Compound; Symmetry; System; Functional; Remark; Theoretical band gap [eV]
trigonal Rb2YScS4(11-20) surface; P-3m1, trigonal; 3.9 Å film; HISS; -; 4.30
tetragonal BaAu2Si(110) surface; I41/amd, tetragonal; 3.8 Å film; WC; doubtful: the gap is so narrow that the bands may be crossed or inverted; 0.07
orthorhombic LaMn2SiN(100) surface; Cmcm, orthorhombic; 3.8 Å film; PBEsol+DMFT; not the ground state; 0.00
orthorhombic MgZrNi2(010) surface; Amm2, orthorhombic; 10.1 Å film; r2SCAN+rVV10; -; 0.00